First-principles data

compound & symmetry & method & result \\
\hline
Bi1 Mg2 O6 V1 & No. 63 & GW (G0W0 from r²SCAN) & theoretical smallest direct gap 5.46 eV; quasiparticle residue at the top of the valence band 0.75; CBM quasiparticle weight Z 0.79; theoretical energy gap including spin-orbit interaction 5.08 eV; theoretical lowest direct bandgap including spin-orbit interaction 5.14 eV \\
Co1 Na1 Nb1 Se3 & No. 11 & HSE06 & theoretical smallest direct gap 1.12 eV \\
C$_{14}$H$_{12}$Br$_2$N$_2$Pb & No. 15 & r²SCAN+rVV10 & theoretical smallest direct gap 2.44 eV; theoretical energy gap including spin-orbit interaction 2.38 eV \\
C$_{12}$H$_{20}$N$_2$O$_2$S & No. 4 & HSE06 & theoretical smallest direct gap 5.45 eV; theoretical energy gap including spin-orbit interaction 5.44 eV \\
Cs1 Mn1 O2 & No. 15 & HSE06 & theoretical smallest direct gap 3.79 eV \\
Ag1 La1 Se4 Sn2 & No. 10 & HSE06 & theoretical smallest direct gap 1.24 eV; theoretical energy gap including spin-orbit interaction 1.02 eV; theoretical lowest direct bandgap including spin-orbit interaction 1.19 eV \\
Mg3 Mn1 N4 & No. 31 & HSE06 & theoretical smallest direct gap 1.36 eV \\
Y2NBr3 & C2/m & HSE06 & theoretical smallest direct gap 3.23 eV; theoretical energy gap including spin-orbit interaction 2.83 eV \\
Br2 O4 Sr3 Te1 & No. 38 & HSE06 & theoretical smallest direct gap 5.00 eV; theoretical energy gap including spin-orbit interaction 4.57 eV; theoretical lowest direct bandgap including spin-orbit interaction 4.99 eV \\
Mg1 Rb2 Te6 U2 & No. 12 & r²SCAN+rVV10 & theoretical smallest direct gap 0.06 eV; theoretical energy gap including spin-orbit interaction 0.09 eV \\
Ca2EuV2O8 & R-3m & HSE06 & theoretical smallest direct gap 1.36 eV \\
MgCrF5 & P21/c & r²SCAN+U & theoretical smallest direct gap 3.14 eV \\
Co1 Mn1 S2 & No. 115 & GW (G0W0 from HSE06) & theoretical smallest direct gap 2.47 eV; theoretical energy gap including spin-orbit interaction 1.55 eV; energy separation between the spin-up and spin-down valence band maxima 0.86 eV; CBM splitting between the two spin channels 0.96 eV; quasiparticle residue at the top of the valence band 0.75; CBM quasiparticle weight Z 0.71 \\
S4 Sr2 U1 & No. 55 & HSE06 & theoretical smallest direct gap 2.58 eV \\
Ag1 Au1 S1 & No. 11 & HSE06 & theoretical smallest direct gap 0.85 eV; theoretical energy gap including spin-orbit interaction 0.74 eV; theoretical lowest direct bandgap including spin-orbit interaction 0.74 eV \\
KAsH & C2/m & HSE06 & theoretical smallest direct gap 1.01 eV; theoretical energy gap including spin-orbit interaction 0.85 eV \\